Calculations on gallium incorporated on the aluminum sublattice (next to 6 Al, 4 Ni and 4 Ru) in RuRhNiAl₃ (P4mm, #99) (1 in 12) with r2SCAN+rVV10 yield a ΔE_sub of 0.64 eV.
With MACE-MPA-0 (machine-learned potential), we obtain for gold incorporated on the tin sublattice in NiAs-type SnCu (1 in 16) a ΔE_sub of 0.30 eV.
Calculations on nitrogen incorporated on the oxygen sublattice in CsCOF₃ (caesium trifluoromethoxide) (P2₁/c, #14) (1 in 4) with SevenNet-0 (machine-learned potential) yield a ΔE_sub of 4.64 eV.
With SevenNet-0 (machine-learned potential), we obtain for S substituting for O (site 1 of 2) in Rh2O3 (Pbcn) (1 in 24) a ΔE_sub of 2.48 eV.
With TM, we obtain for zinc incorporated on the indium sublattice in MgAgCuIn (F4̄3m, #216) (1 in 8) (remark: doubtful: it includes the strain energy of another functional's geometry) a ΔE_sub of -0.06 eV.
Calculations on silicon incorporated on the aluminum sublattice (14-fold site) in ScTiNi₄Al₂ (P4/mmm, #123) (1 in 8) with DFT-PBEsol yield a ΔE_sub of -0.18 eV.
Calculations on selenium incorporated on the sulfur sublattice (site 2 of 3) in NbW₂S₃Te₃ (Cm, #8) (1 in 9) with optB88-vdW (remark: doubtful: it includes the strain energy of another functional's geometry) yield a ΔE_sub of 0.77 eV.
Calculations on lithium incorporated on the niobium sublattice (5-fold site) in gamma-Nb₄N₃ (1 in 20) with DFT-r2SCAN yield a ΔE_sub of 0.05 eV.
Calculations on zirconium incorporated on the tantalum sublattice in Ta₂MoMn (P4/mmm, #123) (1 in 16) with DFT-HSE06 yield a ΔE_sub of 0.75 eV.
Calculations on indium incorporated on the bismuth sublattice in Sr₅Ga₅Bi (P6̄m2, #187) (1 in 4) with SG4 (remark: doubtful: it includes the strain energy of another functional's geometry) yield a ΔE_sub of 1.08 eV.
With DFT-PBEsol, we obtain for zinc incorporated on the gallium sublattice (site 1 of 4) in ordered In₀.₃₇₅Ga₀.₆₂₅P (Fmm2, #42) (1 in 10) a ΔE_sub of 0.84 eV.
Calculations on yttrium incorporated on the molybdenum sublattice in molybdic oxide-II (P2₁/m, #11) (1 in 8) with rVV10 yield a ΔE_sub of 2.06 eV.
With r2SCAN+SOC, we obtain for tin incorporated on the tellurium sublattice in kesterite Cu₂ZnGeTe₄ (1 in 16) (remark: doubtful: it includes the strain energy of another functional's geometry) a ΔE_sub of 1.40 eV.
Calculations on K substituting for Ba in BaFeNiP2 (Imm2) (1 in 6) with DFT-r2SCAN yield a ΔE_sub of 1.46 eV.
With DFT-r2SCAN, we obtain for F substituting for B in Mg2Ir5B2As (P4/mbm) (1 in 12) (remark: doubtful) a ΔE_sub of 1.12 eV.
Calculations on B substituting for C in TiNb4C4 (I4/m) (1 in 16) with DFT-r2SCAN yield a ΔE_sub of 0.30 eV.
Calculations on gold incorporated on the magnesium sublattice in Mg₂C₃ (magnesium sesquicarbide) (C2/m, #12) (1 in 16) with DFT-PBEsol yield a ΔE_sub of 3.11 eV.
Calculations on cadmium incorporated on the indium sublattice in ordered PdIn₀.₅Ga₀.₅ (P4/mmm, #123) (1 in 8) with PET-OMat-S (machine-learned potential) yield a ΔE_sub of -0.02 eV.
With PET-OMat-S (machine-learned potential), we obtain for germanium incorporated on the indium sublattice in SrIr₂In₂ (I4/mmm, #139) (1 in 10) a ΔE_sub of -0.33 eV.
With PET-OMat-S (machine-learned potential), we obtain for Sn substituting for In (site 1 of 5) in In5GaP4Sb2 (Pm) (1 in 10) a ΔE_sub of 0.63 eV.
With vdW-DF, we obtain for N substituting for O in CuSO4 (P-42c) (1 in 16) (remark: doubtful: it includes the strain energy of another functional's geometry) a ΔE_sub of 2.98 eV.
Calculations on Bi substituting for Zn in KZnB3O6 (P-1) (1 in 4) with r2SCAN+D4 yield a ΔE_sub of 2.81 eV.
Calculations on Nb substituting for Cr (14-fold site) in Cr (Pm-3n) (1 in 32) with DFT-r2SCAN yield a ΔE_sub of 0.78 eV.
With DFT-r2SCAN, we obtain for phosphorus incorporated on the oxygen sublattice (site 4 of 4) in Cu₂InGaO₄ (Imm2, #44) (1 in 16) a ΔE_sub of 5.23 eV.